Calculated properties

Crystal; System; Theory; Remark; Partial charge (Bader) on the reacting silicon at the transition state [e]; Partial charge (Bader) on the reacting oxygen at the transition state [e]; Partial charge (Bader) on the reacting carbon at the transition state [e]; Partial charge (Bader) on the reacting fluorine at the transition state [e]
a-SiO2 surface with OH coverage of 4.1 nm⁻²; "etch step (*O)2SiF2 + CH2F2(g) → (*O)SiF3 + *OCH2F (CH2F2 breaking the Si-O back bond; once the site has reacted with 1 HF), at the silicon atom that originally has 1.57 and 1.58 Å Si-F bonds and 1.60 and 1.61 Å Si-O bonds, losing the 1.61 Å bond, 1.45 nm² per cell"; r2SCAN+rVV10; "one patch of a glass that a learned potential made; one site of one small amorphous model; the surface is metastable, as it has a lower form; charges from the smooth valence density"; 3.29; -1.53; 0.79; -0.81